Calculated properties

Task: estimate the PBE0-D3(BJ)//ωB97X-D3(BJ) result for the gas-phase dissociation Ni(CO)3(py) → Ni(CO)2(py) + CO (py: pyridine) (remark: not checked against measurements).
Answer: BDE(0 K) 1.10 eV

Task: estimate the PBE0-D3(BJ)//ωB97X-D3(BJ) result for the gas-phase dissociation HfMeF3 → HfF3 + CH3 (remark: not checked against measurements).
Answer: BDE(0 K) 3.37 eV

Q: What does r²SCAN-D4//ωB97X-D3(BJ) give for the gas-phase dissociation Mo(NtBu)F2 → Mo(NtBu)F + F (remark: not checked against measurements)?
A: The BDE(0 K) is 5.38 eV.

Task: estimate the ωB97M-V//ωB97X-D3(BJ) result for the gas-phase dissociation GaEt3 → GaEt2 + C2H5 (remark: not checked against measurements).
Answer: BDE(0 K) 2.99 eV

Task: estimate the CCSD(T)//ωB97X-D3(BJ) result for the gas-phase dissociation YFCl2 → YFCl + Cl (remark: not checked against measurements).
Answer: BDE(0 K) 5.29 eV

Task: estimate the B2GP-PLYP-D3(BJ)//ωB97X-D3(BJ) result for the gas-phase dissociation FeCpH(CO) → FeCpH + CO (remark: not checked against measurements).
Answer: BDE(0 K) 1.07 eV

Q: What does PBE0-D3(BJ)//ωB97X-D3(BJ) give for the gas-phase dissociation Sb(vinyl)Cl2 → SbCl2 + C2H3 (remark: not checked against measurements)?
A: The BDE(0 K) is 2.76 eV.

Q: What does ωB97M-V//ωB97X-D3(BJ) give for the gas-phase dissociation C2F5CN → CF3CFCN + F (parent molecule: pentafluoropropionitrile) (remark: not checked against measurements)?
A: The BDE(0 K) is 4.54 eV.

Task: estimate the ωB97M-V//ωB97X-D3(BJ) result for the gas-phase dissociation CoClBr → CoBr + Cl (remark: not checked against measurements).
Answer: BDE(0 K) 4.09 eV

Task: estimate the r²SCAN-D4//ωB97X-D3(BJ) result for the gas-phase dissociation Ti(vinyl)4 → Ti(vinyl)3 + C2H3 (remark: not checked against measurements).
Answer: BDE(0 K) 2.55 eV

Task: estimate the r²SCAN-D4//ωB97X-D3(BJ) result for the dissociation of gaseous TaO(OH)$_3$ into TaO(OH)$_2$ and OH (remark: not checked against measurements).
Answer: BDE(0 K) 5.44 eV

Q: What does ωB97M-V//ωB97X-D3(BJ) give for H atom loss from gaseous TiH$_3$(SH) to form TiH$_2$(SH) (remark: not checked against measurements)?
A: The BDE(0 K) is 2.23 eV.

Q: What does ωB97M-V//ωB97X-D3(BJ) give for the gas-phase dissociation SnMe3(SiCl3) → SnMe3 + SiCl3 (remark: not checked against measurements)?
A: The BDE(0 K) is 3.05 eV.

Task: estimate the ωB97M-V//ωB97X-D3(BJ) result for the gas-phase dissociation Si(OMe)2(OEt) → Si(OMe)(OEt) + OCH3 (remark: not checked against measurements).
Answer: BDE(0 K) 2.61 eV

Q: What does B2GP-PLYP-D3(BJ)//ωB97X-D3(BJ) give for H atom loss from gaseous SiHCl$_2$I to form SiCl$_2$I (remark: not checked against measurements)?
A: The BDE(0 K) is 3.66 eV.

Q: What does ωB97M-V//ωB97X-D3(BJ) give for the gas-phase dissociation InEt2Cl → InEtCl + C2H5 (remark: not checked against measurements)?
A: The BDE(0 K) is 2.41 eV.

Task: estimate the ωB97M-V//ωB97X-D3(BJ) result for the gas-phase dissociation ZrF4(OMe2) → ZrF3(OMe2) + F (remark: not checked against measurements).
Answer: BDE(0 K) 6.78 eV

Task: estimate the ωB97M-V//ωB97X-D3(BJ) result for the gas-phase dissociation Ga(SiMe3)Cl2 → Ga(SiMe3)Cl + Cl (remark: not checked against measurements).
Answer: BDE(0 K) 4.33 eV

Q: What does B2GP-PLYP-D3(BJ)//ωB97X-D3(BJ) give for the gas-phase dissociation AsH(SiH3) → AsH + SiH3 (remark: not checked against measurements)?
A: The BDE(0 K) is 2.56 eV.

Q: What does PBE0-D3(BJ)//ωB97X-D3(BJ) give for the gas-phase dissociation NiCl2(NMe3) → NiCl2 + NMe3 (remark: not checked against measurements)?
A: The BDE(0 K) is 1.36 eV.

Task: estimate the r²SCAN-D4//ωB97X-D3(BJ) result for H atom loss from gaseous SeH(NH$_2$) to form Se(NH$_2$) (remark: not checked against measurements).
Answer: BDE(0 K) 2.72 eV

Task: estimate the r²SCAN-D4//ωB97X-D3(BJ) result for the gas-phase dissociation ZnMe(NEtMe) → Zn(NEtMe) + CH3 (remark: not checked against measurements).
Answer: BDE(0 K) 3.05 eV

Task: estimate the PBE0-D3(BJ)//ωB97X-D3(BJ) result for the gas-phase dissociation MoO(NMe2)2 → MoO(NMe2) + NMe2 (remark: not checked against measurements).
Answer: BDE(0 K) 3.06 eV

Task: estimate the PBE0-D3(BJ)//ωB97X-D3(BJ) result for Cl atom loss from gaseous PbCl$_3$ to form PbCl$_2$ (remark: not checked against measurements).
Answer: BDE(0 K) 1.18 eV

Task: estimate the B2GP-PLYP-D3(BJ)//ωB97X-D3(BJ) result for the gas-phase dissociation Ti(OiPr)3 → Ti(OiPr)2 + OiPr (remark: not checked against measurements).
Answer: BDE(0 K) 4.76 eV

Task: estimate the B2GP-PLYP-D3(BJ)//ωB97X-D3(BJ) result for the gas-phase dissociation MeCN → CH2CN + H (parent molecule: acetonitrile) (remark: not checked against measurements).
Answer: BDE(0 K) 4.04 eV

Task: estimate the B2GP-PLYP-D3(BJ)//ωB97X-D3(BJ) result for the gas-phase dissociation InEt2 → InEt + C2H5 (remark: not checked against measurements).
Answer: BDE(0 K) 0.84 eV

Q: What does ωB97M-V//ωB97X-D3(BJ) give for the gas-phase dissociation SbH2(OEt) → SbH(OEt) + H (remark: not checked against measurements)?
A: The BDE(0 K) is 2.73 eV.

Q: What does B2GP-PLYP-D3(BJ)//ωB97X-D3(BJ) give for the gas-phase dissociation ZnEt(SH) → ZnEt + SH (remark: not checked against measurements)?
A: The BDE(0 K) is 3.60 eV.

Q: What does r²SCAN-D4//ωB97X-D3(BJ) give for O atom loss from gaseous HNO to form NH (remark: not checked against measurements)?
A: The BDE(0 K) is 4.92 eV.

Task: estimate the B2GP-PLYP-D3(BJ)//ωB97X-D3(BJ) result for the gas-phase dissociation 1-C6H12 → CH3CH2CHCH2CHCH2 + H (parent molecule: 1-hexene) (remark: not checked against measurements).
Answer: BDE(0 K) 4.12 eV

Q: What does PBE0-D3(BJ)//ωB97X-D3(BJ) give for the dissociation of gaseous Ru(CO)$_4$(OH$_2$) into Ru(CO)$_3$(OH$_2$) and CO (remark: not checked against measurements)?
A: The BDE(0 K) is 1.16 eV.